{"compound": "CuSc5Hf2Ta8O32", "space_group": "P2", "method": "DFT-HSE06", "net moment [μB/atom]": 0.00}